## hexagonal MgVMo3N6 (magnesium vanadium molybdenum nitride) (space group P-6c2, #188), double counting: fixed, bands: r2scan, kelvin: 300
r2SCAN+DMFT at 300 K with a fixed double counting results
minimum of the magnetic-ion character at the VBM and at the CBM (DMFT, 0 if gapless or if the gap is set by a wide band): 0.00 %

## rhombohedral Bi2SnSe4 (bismuth tin selenide) (space group R-3m, #166)
G0W0@HSE06 with spin-orbit coupling results
signed inversion gap at the G0W0 level (negative when bands are inverted): 0.31 eV
G0W0 class margin: 0.31 eV

## HfVZn2 (space group P-4m2)
DFT-r2SCAN results
average volume per atom: 15.6 Å^3/atom

## rhombohedral Ba3Sm4O9 (barium samarium oxide) (space group R-3c, #167)
r2SCANh results
crystallographic density Dx: 6.64 g/cm³
ΔE vs. competing phases: 14 meV/atom